Computed values

magnesium and tantalum co-doped HfO2, monoclinic P21/c polymorph, 6.25% and 12.5% of cation sites respectively, σ = 0, single SQS configuration, Hf26Ta4Mg2O64 by r²SCAN+rVV10 → density ρ 9.887 g/cm^3, effective frequency of the polar lattice vibrations 342 cm^-1
amorphous Si28B6P4O75 (BPSG, 3 B : 2 P : 14 Si), 5 cells, 113 atoms per cell by r²SCAN+rVV10 (remark: the glass is a bond-switching model) → density 2.26 g/cm³
TaN, amorphous phase, equal spin-up and spin-down densities imposed by PBEsol on rescaled r²SCAN cells (remark: not checked against measurements; a learned potential made the glass) → density (ρ) 13.59 g/cm^3
vacancy-compensated Ga-doped Pca2₁ Hf0.5Zr0.5O2, Ga on 6.25% of cation sites and vacancies on 1.56% of O sites, (111) film, equibiaxial strain -1%, one SQS realization, cell contents Hf15Zr15Ga2O63 by r²SCAN+rVV10 → density ρ 8.170 g/cm^3, effective frequency of the polar lattice vibrations 289 cm^-1
(Mg, Zr)-codoped w-GaN with Mg on 16.7% and Zr on 16.7% of cation sites, (0001) film, equibiaxial strain +2%, one SQS realization, cell contents Ga32Mg8Zr8N48 by r²SCAN+rVV10 → density ρ 5.325 g/cm^3, effective polar phonon frequency for E ⊥ c 505 cm^-1, effective polar phonon frequency (∥ c) 416 cm^-1
Co [P63/mmc], randomly placed interstitial H atoms, 3.1 per 100 lattice sites, begun with parallel moments by DFT (PBEsol) → density ρ 9.44 g/cm^3, volume change relative to the perfect crystal with the same number of lattice sites (uncertainty at least 0.5 percentage points) 0.7 %
polar orthorhombic (space group No. 29) HfO2 co-substituted with Y (12.5% of cation sites) and Ti (6.25% of cation sites) plus compensating O-site vacancies (3.12% of O sites), σ = 0, single SQS configuration, Hf26Y4Ti2O62 by r²SCAN+rVV10 (remark: the polar phase is strongly distorted) → density ρ 9.430 g/cm^3, effective frequency of the polar lattice vibrations 290 cm^-1
aluminum-doped tetragonal Hf0.5Zr0.5O2 (space group P42/nmc) with Al on 6.25% of its cation sites and compensating vacancies on 1.56% of its O sites, lattice-matched to the polar phase's (111) plane under +3% biaxial strain, own minimum-energy orientation, cation disorder from a single Hf15Zr15Al2O63 SQS by r²SCAN+rVV10 (remark: the tetragonal cell is distorted, and is tetragonal only on average) → density ρ 7.828 g/cm^3, effective frequency of the polar lattice vibrations 229 cm^-1
(Na, Al)-codoped w-ZnO with Na on 8.33% and Al on 8.33% of cation sites, σ = 0, single SQS configuration, Zn40Na4Al4O48 by r²SCAN+rVV10 → density ρ 5.256 g/cm^3, effective polar phonon frequency for E ⊥ c 392 cm^-1, effective polar phonon frequency (∥ c) 368 cm^-1
solid Ni(C12H28NP2Se)2 (C12H28NP2Se has SMILES CC(C)P(N=P([Se-])(C(C)C)C(C)C)C(C)C), molecular solid, P21/c, 2 f.u. per primitive cell by rev-vdW-DF2 → density ρ 1.517 g/cm^3, lattice parameter along the unique axis 19.570 Å
polar orthorhombic (space group No. 29) HfO2 co-substituted with La (3.12% of cation sites) and Gd (3.12% of cation sites) plus compensating O-site vacancies (1.56% of O sites), σ = 0, single SQS configuration, Hf30LaGdO63 by r²SCAN+rVV10 → density ρ 10.284 g/cm^3, effective frequency of the polar lattice vibrations 301 cm^-1
solid Ga2(C10H22N2O2)(iPr)4 (C10H22N2O2 has SMILES CC(C)(C)N([O-])CCN([O-])C(C)(C)C), molecular solid, P21/c, 4 f.u. per primitive cell by rev-vdW-DF2 → density ρ 1.310 g/cm^3, lattice parameter along the unique axis 9.391 Å
(Zn, Mo)-codoped w-GaN with Zn on 6.25% and Mo on 2.08% of cation sites, σ = 0, single SQS configuration, Ga44Zn3MoN48 by r²SCAN+rVV10 → density ρ 6.114 g/cm^3, effective polar phonon frequency for E ⊥ c 535 cm^-1, effective polar phonon frequency (∥ c) 499 cm^-1
tetragonal (P42/nmc) HfO2 with Ce on 6.25% of the cation sites, clamped to the polar phase's (001) plane at 0% biaxial strain, in its own lowest orientation, one quasi-random Hf30Ce2O64 cell by r²SCAN+rVV10 → density ρ 10.286 g/cm^3, effective frequency of the polar lattice vibrations 139 cm^-1
monoclinic (P21/c) HfO2 with Sn on 6.25% of the cation sites, clamped to the polar phase's (111) plane at +2% biaxial strain, in its own lowest orientation, one quasi-random Hf30Sn2O64 cell by r²SCAN+rVV10 → density ρ 10.350 g/cm^3, effective frequency of the polar lattice vibrations 340 cm^-1
CaSi2 [R-3m, No. 166], random substitution of silicon by calcium, 6.1 defects per 100 lattice sites, i.e. 9% of the Si sublattice by DFT (PBEsol) (remark: the lattice partly rebuilt itself on relaxing; a cell changed shape, which a film might not allow) → density ρ 2.44 g/cm^3, volume change relative to the perfect crystal with the same number of lattice sites (uncertainty at least 0.5 percentage points) 4.7 %
vacancy-compensated Mg-doped Pca2₁ ZrO2, Mg on 6.25% of cation sites and vacancies on 3.12% of O sites, σ = 0, single SQS configuration, Zr30Mg2O62 by r²SCAN+rVV10 → density ρ 5.795 g/cm^3, effective frequency of the polar lattice vibrations 274 cm^-1
Al,Ga-codoped t-Hf0.5Zr0.5O2 (P42/nmc) with 6.25% Al and 6.25% Ga on the cation sublattice and 3.12% of O sites vacant for charge compensation, σ = 0, single SQS configuration, Hf14Zr14Al2Ga2O62 by r²SCAN+rVV10 (remark: the tetragonal cell is distorted, and is tetragonal only on average) → density ρ 7.738 g/cm^3, effective frequency of the polar lattice vibrations 257 cm^-1
CuAl2 [I4/mcm, No. 140], randomly distributed O interstitials, defect-to-lattice-site ratio 11.9:100 by DFT (PBEsol) (remark: a cell changed shape, which a film might not allow) → density ρ 4.51 g/cm^3, volume change relative to the perfect crystal with the same number of lattice sites (uncertainty at least 0.5 percentage points) 4.6 %
(Na, Y)-codoped w-ZnO with Na on 8.33% and Y on 8.33% of cation sites, σ = 0, single SQS configuration, Zn40Na4Y4O48 by r²SCAN+rVV10 → density ρ 5.374 g/cm^3, effective polar phonon frequency for E ⊥ c 372 cm^-1, effective polar phonon frequency (∥ c) 317 cm^-1
(Ca, Ti)-codoped w-AlN with Ca on 16.7% and Ti on 16.7% of cation sites, (0001) film, equibiaxial strain +2%, one SQS realization, cell contents Al32Ca8Ti8N48 by r²SCAN+rVV10 → density ρ 3.258 g/cm^3, effective polar phonon frequency for E ⊥ c 554 cm^-1, effective polar phonon frequency (∥ c) 487 cm^-1
defective monoclinic Hf0.5Zr0.5O2 (P21/c) containing non-charge-compensated O vacancies, 6.25% of O sites, σ = 0, single SQS configuration, Hf16Zr16O60 by r²SCAN+rVV10 → density ρ 7.992 g/cm^3, effective frequency of the polar lattice vibrations 354 cm^-1
CoSi2 [Fm-3m, No. 225], random substitution of silicon by germanium, 12.1 defects per 100 lattice sites, i.e. 18% of the Si sublattice by DFT (PBEsol) → density ρ 5.66 g/cm^3, volume change relative to the perfect crystal with the same number of lattice sites (uncertainty at least 0.5 percentage points) 2.5 %
TiSi, amorphous phase, equal spin-up and spin-down densities imposed by PBEsol on rescaled r²SCAN cells (remark: not checked against measurements; a learned potential made the glass) → density (ρ) 4.28 g/cm^3
tetragonal (P42/nmc) Hf0.5Zr0.5O2 with Lu on 6.25% of the cation sites and compensating vacancies on 1.56% of the O sites, stress-free, one quasi-random Hf15Zr15Lu2O63 cell by r²SCAN+rVV10 → density ρ 8.427 g/cm^3, effective frequency of the polar lattice vibrations 201 cm^-1
lanthanum-doped tetragonal ZrO2 (space group P42/nmc) with La on 12.5% of its cation sites and compensating vacancies on 3.12% of its O sites, lattice-matched to the polar phase's (111) plane under -2% biaxial strain, own minimum-energy orientation, cation disorder from a single Zr28La4O62 SQS by r²SCAN+rVV10 (remark: the tetragonal cell is distorted, and is tetragonal only on average) → density ρ 6.156 g/cm^3, effective frequency of the polar lattice vibrations 245 cm^-1
vacancy-compensated Y-doped Pca2₁ ZrO2, Y on 6.25% of cation sites and vacancies on 1.56% of O sites, σ = 0, single SQS configuration, Zr30Y2O63 by r²SCAN+rVV10 → density ρ 5.942 g/cm^3, effective frequency of the polar lattice vibrations 298 cm^-1
TiC [Fm-3m], randomly placed Si atoms on Ti sites, 12.0 per 100 lattice sites, or 24% of the Ti sites by DFT (PBEsol) → density ρ 4.78 g/cm^3, volume change relative to the perfect crystal with the same number of lattice sites (uncertainty at least 0.5 percentage points) -3.5 %
solid Al(C9H22N3Si)(Me)2 (C9H22N3Si has SMILES [CH2-][Si](C)(C)C1N(C)CN(C)CN1C), molecular solid, P21/c, 4 f.u. per primitive cell by rev-vdW-DF2 → density ρ 1.106 g/cm^3, lattice parameter along the unique axis 19.458 Å
Ce-doped m-HfO2 (P21/c), 6.25 cat% Ce, σ = 0, single SQS configuration, Hf30Ce2O64 by r²SCAN+rVV10 → density ρ 9.930 g/cm^3, effective frequency of the polar lattice vibrations 338 cm^-1
solid Al(C7H11N2)(Me)2 (C7H11N2 has SMILES CN(C)Cc1ccc[n-]1), molecular solid, P21/c, 4 f.u. per primitive cell by rev-vdW-DF2 → density ρ 1.127 g/cm^3, lattice parameter along the unique axis 9.010 Å
(Zn, Ti)-codoped w-AlN with Zn on 8.33% and Ti on 8.33% of cation sites, σ = 0, single SQS configuration, Al40Zn4Ti4N48 by r²SCAN+rVV10 → density ρ 3.587 g/cm^3, effective polar phonon frequency for E ⊥ c 644 cm^-1, effective polar phonon frequency (∥ c) 555 cm^-1